Calculations on Au7In2Ga2 in C2/m (at 15 GPa) with r2SCAN yield a calculated band-gap energy of 0.00 eV.